We ran HSE06 on C3HClS3 in P21/c and found that its computed minimum vertical gap between the valence and conduction bands is 3.02 eV and its computed energy gap including spin-orbit interaction is 3.02 eV.
When KFe2S2 in I4/mmm, tetragonal is calculated with r2SCAN, the V/N is 19.3 Å³/atom.
When Mg3Pd4Pt3P2 in Cmmm, orthorhombic is calculated with r2SCAN, the Vzz(P) is -4.30 ×10²¹ V/m² and the P quadrupolar asymmetry parameter ηQ is 0.36.
We ran r2SCAN on Sc3Zr2Cu3 in Immm, orthorhombic (remark: metallic, and in good metals electrons carry most of the heat) and found that its K/G is 2.33, its longitudinal sound velocity is 5.09 km/s, its transverse elastic wave velocity vt is 2.66 km/s, its Debye sound velocity vD is 2.97 km/s, its Debye temperature TD is 334 K and its minimal lattice thermal conductivity (k_min) is 0.82 W m-1 K-1.